Calculated properties

compound  symmetry  case  theory  remark  result
NaMnCl₃ (sodium manganese trichloride)  #148  (101̄1) face, 21.6 Å film  DFT-PBEsol  -  specific surface energy 0.25 J/m^2
MgPtNiAl  F-43m  (110) surface, 17.0 Å film  r2SCAN+rVV10  -  density of states N(E) averaged over approximately EF ± 0.2 eV 0.500 states/eV per atom
MnAu₈Cu₂  -  slab model of the (110) surface, about 8 Å thick (on the ordered crystal's own axes), with Hg for the outermost Au  DFT-r2SCAN  doubtful  degree of spin polarisation around EF 16.56 %
Cr₂Te₂BrI  #25  two-dimensional (2D) nanosheet, 1 layer  r2SCAN+rVV10  doubtful: it includes the strain energy of another functional's geometry  enthalpy of formation -0.67 eV per atom
La6Pd13Zn4  Im-3m  Pt substituting for Pd (6-fold site), 1 in 26  DFT-r2SCAN  -  substitutional energy -1.04 eV
Ag₄Zn  #12  point defect Li_Ag (next to 8 Ag and 4 Zn), 1 in 28  DFT-HSE06  -  substitutional energy -0.46 eV
ScGeTe  -  slab model of the (100) surface, about 10 Å thick (on the ordered crystal's own axes)  DFT-HSE06  -  computed band gap Eg 0.00 eV
ThIrSi₃(100) surface  #107  6.4 Å film  DFT-PBEsol  -  specific surface energy 1.56 J/m^2
ZnVO₃(100) surface  #62  7.7 Å film  DFT-PBEsol  -  density of states N(E) averaged over approximately EF ± 0.2 eV 0.256 states/eV per atom; degree of spin polarisation around EF 92.21 %; max. atomic spin moment ms 1.274 μB
Ti₅Ru₈Al₃  #10  point defect V_Ti× (next to 8 Ru), 32-atom cell, from the pure elements  DFT-r2SCAN  -  energy of formation 5.42 eV
KNa2Cu3P2  R-3m  neutral H interstitial, 32-atom cell, from the pure elements  MACE-MPA-0 (machine-learned potential)  -  energy of formation 0.47 eV
In4PAs3  Pmn21  (100) surface, 10.7 Å film  HISS  -  computed lowest direct bandgap 1.653 eV